Computed values

With r2SCAN + spin-orbit coupling, we obtain for CuScSnSe3 (Pnma) a valence spin splitting of 0.00 meV, a valence spin splitting coefficient α of 0.00 eV Å, a conduction spin splitting of 0.00 meV and a conduction spin splitting coefficient α of 0.00 eV Å.
With r2SCAN + spin-orbit coupling, we obtain for H-type La2Si2O7 (P-1) a valence spin splitting of 0.00 meV, a valence spin splitting coefficient α of 0.00 eV Å, a conduction spin splitting of 0.00 meV and a conduction spin splitting coefficient α of 0.00 eV Å.
Calculations on Li4ZnH6 (Cc) with r2SCAN + spin-orbit coupling yield a valence spin splitting of 5 meV and a conduction spin splitting of 3 meV.
With r2SCAN + spin-orbit coupling, we obtain for LaVO4 (P4/nbm) a valence spin splitting of 0.00 meV, a valence spin splitting coefficient α of 0.00 eV Å, a conduction spin splitting of 0.00 meV and a conduction spin splitting coefficient α of 0.00 eV Å.
Calculations on SrP6N12H4 (Fmm2) with r2SCAN + spin-orbit coupling yield a valence spin splitting of 0.00 meV and a conduction spin splitting of 0.00 meV.
Calculations on Pb2ScPaO6 (C2/m) with r2SCAN + spin-orbit coupling yield a valence spin splitting of 0.00 meV, a valence spin splitting coefficient α of 0.00 eV Å, a conduction spin splitting of 0.00 meV and a conduction spin splitting coefficient α of 0.00 eV Å.
With r2SCAN + spin-orbit coupling, we obtain for KCuMgS2 (P2/c) a valence spin splitting of 0.00 meV, a valence spin splitting coefficient α of 0.00 eV Å, a conduction spin splitting of 0.00 meV and a conduction spin splitting coefficient α of 0.00 eV Å.
With r2SCAN + spin-orbit coupling, we obtain for zinc molybdate (P2/c) a valence spin splitting of 0.00 meV, a valence spin splitting coefficient α of 0.00 eV Å, a conduction spin splitting of 0.00 meV and a conduction spin splitting coefficient α of 0.00 eV Å.
With r2SCAN + spin-orbit coupling, we obtain for K2Zr2O5 (Pnna) a valence spin splitting of 0.00 meV, a valence spin splitting coefficient α of 0.00 eV Å, a conduction spin splitting of 0.00 meV and a conduction spin splitting coefficient α of 0.00 eV Å.
With r2SCAN + spin-orbit coupling, we obtain for C2H2KN5O2 (P2_1/c) a valence spin splitting of 0.00 meV, a valence spin splitting coefficient α of 0.00 eV Å, a conduction spin splitting of 0.00 meV and a conduction spin splitting coefficient α of 0.00 eV Å.
Calculations on AgHfF5 (Immm) with r2SCAN + spin-orbit coupling yield a valence spin splitting of 0.00 meV, a valence spin splitting coefficient α of 0.00 eV Å, a conduction spin splitting of 0.00 meV and a conduction spin splitting coefficient α of 0.00 eV Å.
Calculations on β-molybdenum disilicide (P6_222) with r2SCAN + spin-orbit coupling yield a valence spin splitting of 0.00 meV, a conduction spin splitting of 1 meV and a conduction spin splitting coefficient α of 0.11 eV Å.